Simulation summary

According to the RPA on the bulk modulus (on r2SCAN's orbitals), Ga5 P3 S1 Se2 (Pmm2) has a B0 (RPA) of 64 GPa.
At the the RPA on the bulk modulus (on r2SCAN's orbitals) level, PaSc3Ir4Sb4 (P-43m) shows a B0 (RPA) of 139 GPa.
At the the RPA on the bulk modulus (on r2SCAN's orbitals) level, Ga1 Si1 Th1 (P-4m2) shows a B0 (RPA) of 113 GPa.
At the the RPA on the bulk modulus (on r2SCAN's orbitals) level, ordered Hg0.5Cd0.5O (Pnnm) shows a B0 (RPA) of 70 GPa.
According to the RPA on the bulk modulus (on r2SCAN's orbitals), NbNiSi (P-62m) has a B0 (RPA) of 207 GPa.
At the the RPA on the bulk modulus (on r2SCAN's orbitals) level, Mo1 P2 Tc1 (P-6m2) shows a B0 (RPA) of 227 GPa.
At the the RPA on the bulk modulus (on r2SCAN's orbitals) level, C3 Ta1 Ti2 (Pnma) shows a B0 (RPA) of 312 GPa.
At the the RPA on the bulk modulus (on r2SCAN's orbitals) level, Os1 Te1 Th2 (P63/mmc) shows a B0 (RPA) of 92 GPa.
At the the RPA on the bulk modulus (on r2SCAN's orbitals) level, ordered Mg0.25Zn0.75Ni (I4/mmm) shows a B0 (RPA) of 130 GPa.